Calculated properties

Crystal & Space group & Functional & Result & experiment \\
\hline
oldhamite (calcium monosulfide) & - & r2SCAN0 & calculated smallest valence-to-conduction band separation at the same k-point 5.32 eV & smallest direct gap = 5.3 eV \\
potassium triborate (KB$_{3}$O$_{5}$) & P2$_{1}$/c & rVV10 & cell volume per atom 12.1 Å3/atom & - \\